DFT results

r²SCAN run on Y3GaC in Pm-3m, No. 221 finished: rigidity modulus = 71 GPa, Young's modulus = 167 GPa
r²SCAN run on Ti2NbSn in Cmcm, No. 63, (010) surface finished: surface energy σ = 1.74 J/m2